Al2GaP3 in Imm2, no. 44, +2% [100] uniaxial strain by HSE06 hybrid DFT -> theoretical bandgap 2.16 eV
C2MgO6Pb in R-3, no. 148 by HISS -> theoretical bandgap 6.41 eV